First-principles data

| formula | symmetry | system | method | remark | result |
|---|---|---|---|---|---|
| tetragonal Mn2FeSi | I4/mmm, tetragonal | - | DFT-LDA | - | elastic stiffness c13 206.2 GPa; elastic stiffness c33 389.2 GPa; elastic stiffness c44 164.8 GPa; maximum atom-resolved spin moment 2.047 Bohr magnetons; E_MAE (easy axis > 0) -0.021 meV per atom; MCA energy density (+ easy axis, − easy plane) -0.322 MJ/m³ |
| Li2RhO3 | Immm | on the lattice of Li2TaO3 | PBEsol+DMFT | - | largest persistent d-electron local moment in the paramagnet 0.444 Bohr magnetons; instantaneous d-shell moment (maximum over sites) 1.390 Bohr magnetons; quasi-particle mass in units of the bare band mass 1.516 |
| tetragonal Li2BrI | P4/mmm, tetragonal | - | PBEsol+D3 | doubtful | hole effective mass (harmonic mean over directions) 0.784 m₀ |
| hexagonal K6AsBi | P-6m2, hexagonal | ε_biax = +1% in the (10-10) plane | SCAN+rVV10 | - | calculated bandgap 0.3 eV |
| rhombohedral NiGaSi2O6 | R3, rhombohedral | 23% unlike-species pairs, R3 ordering | DFT (PBEsol) | doubtful: the cell isn't fully relaxed | net magnetic moment μ 0.1 Bohr magnetons per atom |
| trigonal LaAg3Sb2 | P-3m1, trigonal | under +3.38% shear between [1-100] and [11-20] | SOGGA | - | elastic strain energy 3.586 meV per atom; shear stress τ 1.558 GPa |
| triclinic C9H5N | P-1, triclinic | ε_biax = -0.75% in the (001) plane | r²SCAN+D3(BJ) | - | longest H bond length in the first coordination shell 1.085 Å; εzz (z normal to the (001) plane) 0.496 % |
| tetragonal AlSiTaO6 | P4_2nm, tetragonal | - | MACE-MPA-0 (machine-learned potential) | - | elastic stiffness c44 142.8 GPa; Hill-averaged Poisson ratio 0.245; longitudinal wave velocity of the polycrystalline aggregate 8.073 km s⁻¹; isotropic aggregate VS 4.694 km s⁻¹; θD^el 728.1 K |